Simulation summary

r²SCAN predicts that an O atom (bonded to 1 In and 2 Ga; to 1 In and 3 Ga without the defect; 2.06 Å from the defect) at an O vacancy holding two H (charge 0; as two H on metals; the missing O was bonded to 2 Ga and 1 Zn; nearest metals Ga at 1.9 Å, Zn at 2.1 Å, Ga at 2.5 Å, Ga at 3.1 Å and Zn at 3.4 Å) in amorphous form of InGaZnO₄ (remark: not checked against measurements; a learned potential made the glass; with the core hole its sign may differ) has an O 1s binding energy shift without final-state effects, relative to the O average in the defect-free film of 0.14 eV and a defect-induced initial-state shift in the O 1s binding energy of the same atom of 0.40 eV.